Computed values

We ran r²SCAN+rVV10 on C7H8AuBrN2 (space group P-1) and found that its gold electric field gradient (V_zz) is -61.3 ×10²¹ V/m², its Au quadrupolar asymmetry parameter η_Q is 0.13, its magnitude of C_Q(Au) is 811 MHz and its highest pure quadrupole resonance frequency of gold is 407 MHz. We ran r2SCAN on Y2IrPtSi4 (space group Amm2, no. 38) and found that its iridium electric field gradient (V_zz) is 3.05 ×10²¹ V/m², its Ir quadrupolar asymmetry parameter η_Q is 0.28, its magnitude of C_Q(Ir) is 60.1 MHz, its highest pure quadrupole resonance frequency of iridium is 30.5 MHz, its platinum electric field gradient (V_zz) is 4.18 ×10²¹ V/m² and its Pt quadrupolar asymmetry parameter η_Q is 0.99. When Gd3Os (space group Pnma, no. 62) is calculated with r2SCAN, the osmium electric field gradient (V_zz) is 13.9 ×10²¹ V/m², the Os quadrupolar asymmetry parameter η_Q is 0.13, the magnitude of C_Q(Os) is 289 MHz and the highest pure quadrupole resonance frequency of osmium is 145 MHz. We ran r2SCAN on La2PtCuSi4 (space group Amm2, no. 38) and found that its platinum electric field gradient (V_zz) is 4.20 ×10²¹ V/m² and its Pt quadrupolar asymmetry parameter η_Q is 0.47. When Ba12Zn5In (space group Immm, no. 71) is calculated with r2SCAN, the indium electric field gradient (V_zz) is 4.56 ×10²¹ V/m², the In quadrupolar asymmetry parameter η_Q is 0.19, the magnitude of C_Q(In) is 85.1 MHz and the highest pure quadrupole resonance frequency of indium is 14.1 MHz. When Cs4HgP2S8 (space group P-1) is calculated with r²SCAN+rVV10, the mercury electric field gradient (V_zz) is -71.4 ×10²¹ V/m², the Hg quadrupolar asymmetry parameter η_Q is 0.22, the magnitude of C_Q(Hg) is 669 MHz and the highest pure quadrupole resonance frequency of mercury is 337 MHz. When YPt2Zn (space group Pnma, no. 62) is calculated with r2SCAN, the platinum electric field gradient (V_zz) is -13.9 ×10²¹ V/m² and the Pt quadrupolar asymmetry parameter η_Q is 0.60. We ran r2SCAN on Ca5AuGa4 (space group P4/mmm, no. 123) and found that its gold electric field gradient (V_zz) is -3.99 ×10²¹ V/m², its Au quadrupolar asymmetry parameter η_Q is 0.00, its magnitude of C_Q(Au) is 52.7 MHz and its highest pure quadrupole resonance frequency of gold is 26.4 MHz. When Cs3KAu6S5 (space group P31m, no. 157) is calculated with r²SCAN+rVV10, the gold electric field gradient (V_zz) is -55.3 ×10²¹ V/m², the Au quadrupolar asymmetry parameter η_Q is 0.11, the magnitude of C_Q(Au) is 731 MHz and the highest pure quadrupole resonance frequency of gold is 366 MHz. When ZrRh2Au (space group P4/mmm, no. 123) is calculated with r2SCAN, the gold electric field gradient (V_zz) is -8.25 ×10²¹ V/m², the Au quadrupolar asymmetry parameter η_Q is 0.00, the magnitude of C_Q(Au) is 109 MHz and the highest pure quadrupole resonance frequency of gold is 54.6 MHz. We ran r²SCAN+U on AgNi2AuO4 (space group P-6m2, no. 187) and found that its nickel electric field gradient (V_zz) is 0.15 ×10²¹ V/m², its magnitude of C_Q(Ni) is 0.606 MHz and its highest pure quadrupole resonance frequency of nickel is 0.303 MHz. We ran r2SCAN on Mg2Ir2Zn3 (space group C2/m, no. 12) and found that its iridium electric field gradient (V_zz) is 19.4 ×10²¹ V/m² and its Ir quadrupolar asymmetry parameter η_Q is 0.92.